{"formula": "Zr6CuAs2", "sg": "P-62m", "case": "(10-10) surface, 6.4 Å film", "xc": "r2SCAN", "γ_surf [J/m²]": 1.77}
{"formula": "Pt2IrB2(100)", "sg": "C2/m", "case": "film thickness 12.1 Å", "xc": "HSE06", "remark": "doubtful: it includes the strain energy of another functional's geometry", "γ_surf [J/m²]": 1.92}
{"formula": "MgZn3O4", "sg": "P21/m", "case": "(010) surface, 4.5 Å film", "xc": "PBEsol", "γ_surf [J/m²]": 1.89}
{"formula": "GaPt3(101)", "sg": "I4/mcm", "case": "film thickness 6.7 Å", "xc": "r2SCAN", "γ_surf [J/m²]": 1.64}
{"formula": "ScNbGe", "sg": "P4/nmm", "case": "(001) surface, 14.8 Å film", "xc": "HSE06", "remark": "doubtful: it includes the strain energy of another functional's geometry", "γ_surf [J/m²]": 1.12}
{"formula": "Sr4SbBr5(010)", "sg": "C2/m", "case": "film thickness 9.2 Å", "xc": "optB88-vdW", "remark": "doubtful: it includes the strain energy of another functional's geometry", "γ_surf [J/m²]": 0.49}
{"formula": "MnSrF6(11-20)", "sg": "R-3m", "case": "film thickness 7.1 Å", "xc": "r²SCAN+rVV10", "γ_surf [J/m²]": 0.36}
{"formula": "Mo2C(010)", "sg": "Pnnm", "case": "film thickness 10.4 Å", "xc": "PET-MAD-S 1.6 (machine-learned potential)", "γ_surf [J/m²]": 2.96}
{"formula": "Sc2MnRh3", "sg": "Cmmm", "case": "(010) surface, 13.1 Å film", "xc": "HSEsol", "remark": "doubtful: it includes the strain energy of another functional's geometry", "γ_surf [J/m²]": 2.14}
{"formula": "CrRuIrGa", "sg": "F-43m", "case": "(110) surface, 10.5 Å film", "xc": "PBEsol", "remark": "not the ground state", "γ_surf [J/m²]": 2.47}
{"formula": "AgAuMn(110)", "sg": "I4mm", "case": "film thickness 4.7 Å", "xc": "LDA", "remark": "doubtful: it includes the strain energy of another functional's geometry", "γ_surf [J/m²]": 1.67}
{"formula": "CuIrMg3(110)", "sg": "Cmcm", "case": "film thickness 8.6 Å", "xc": "r²SCAN+SOC", "remark": "doubtful: it includes the strain energy of another functional's geometry", "γ_surf [J/m²]": 1.25}
{"formula": "SnHgS2", "sg": "P-1", "case": "(100) surface, 11.2 Å film", "xc": "r2SCAN", "γ_surf [J/m²]": 0.24}
{"formula": "In2Ba2O5(001)", "sg": "C2/m", "case": "film thickness 11.9 Å", "xc": "HSE06", "γ_surf [J/m²]": 1.00}
{"formula": "K2TlPO4", "sg": "Imm2", "case": "(100) surface, 11.3 Å film", "xc": "r²SCAN+D4", "γ_surf [J/m²]": 0.47}
{"formula": "Mo2La2C3(010)", "sg": "C2/m", "case": "film thickness 8.6 Å", "xc": "r2SCAN", "γ_surf [J/m²]": 1.60}
{"formula": "Sr6SiSn2(10-10)", "sg": "P-62m", "case": "film thickness 7.5 Å", "xc": "LDA", "remark": "doubtful: it includes the strain energy of another functional's geometry", "γ_surf [J/m²]": 0.86}
{"formula": "Pd2PtHf(100)", "sg": "I4/mmm", "case": "film thickness 4.0 Å", "xc": "PET-OMat-S (machine-learned potential)", "γ_surf [J/m²]": 1.86}
{"formula": "Pd2LaGeSb(110)", "sg": "P4/nmm", "case": "film thickness 4.5 Å", "xc": "PBEsol", "γ_surf [J/m²]": 1.10}
{"formula": "HfTiCN(110)", "sg": "P4/mmm", "case": "film thickness 4.4 Å", "xc": "optB88-vdW", "remark": "doubtful: it includes the strain energy of another functional's geometry", "γ_surf [J/m²]": 1.91}
{"formula": "Co4Ir5(100)", "sg": "I4/mmm", "case": "film thickness 7.8 Å", "xc": "r²SCAN+rVV10", "remark": "not the ground state; doubtful: it includes the strain energy of another functional's geometry", "γ_surf [J/m²]": 3.13}
{"formula": "MoNb7(100)", "sg": "I4/mmm", "case": "film thickness 11.5 Å", "xc": "PBEsol", "γ_surf [J/m²]": 2.40}
{"formula": "PtRu2Ti3(101)", "sg": "P4/mmm", "case": "film thickness 8.8 Å", "xc": "LDA", "remark": "doubtful: it includes the strain energy of another functional's geometry", "γ_surf [J/m²]": 2.91}
{"formula": "CuGe2As3(010)", "sg": "Imm2", "case": "film thickness 11.8 Å", "xc": "r²SCAN+SOC", "γ_surf [J/m²]": 0.74}
{"formula": "Hg2Ca(11-20)", "sg": "P6/mmm", "case": "film thickness 7.3 Å", "xc": "r2SCAN", "γ_surf [J/m²]": 0.78}
{"formula": "Fe2Mn(001)", "sg": "Fmmm", "case": "film thickness 17.9 Å", "xc": "PET-OMat-S (machine-learned potential)", "γ_surf [J/m²]": 2.49}
{"formula": "Al5Ag4(100)", "sg": "P-1", "case": "film thickness 8.1 Å", "xc": "HSE12", "remark": "doubtful: it includes the strain energy of another functional's geometry", "γ_surf [J/m²]": 0.96}
{"formula": "NiPt3RhW(110)", "sg": "Cmcm", "case": "film thickness 8.1 Å", "xc": "PBEsol", "γ_surf [J/m²]": 2.55}
{"formula": "Al5NP3As", "sg": "Imm2", "case": "(100) surface, 7.5 Å film", "xc": "HSE12s", "remark": "doubtful: it includes the strain energy of another functional's geometry", "γ_surf [J/m²]": 0.90}
{"formula": "Ga2Zn2Au7(010)", "sg": "Imm2", "case": "film thickness 18.5 Å", "xc": "HSE06", "remark": "doubtful: it includes the strain energy of another functional's geometry", "γ_surf [J/m²]": 0.61}
{"formula": "BaNa2SiSe4(100)", "sg": "I-42m", "case": "film thickness 11.1 Å", "xc": "HSE12s", "remark": "doubtful: it includes the strain energy of another functional's geometry", "γ_surf [J/m²]": 0.31}
{"formula": "L12 Co3Ta(311)", "case": "film thickness 5.4 Å", "xc": "EAM (force field)", "γ_surf [J/m²]": 2.42}